r²SCAN predicts that monazite-type lanthanum chromate(V) (bands: r2scan) has a frontier d-electron bandwidth W of 0.63 eV, a magnitude of the largest tight-binding hopping matrix element of the frontier d bands of 0.075 eV, a dimensionality of the strong-hopping network of 2 and an energy spread of the frontier d-orbital levels of 0.11 eV.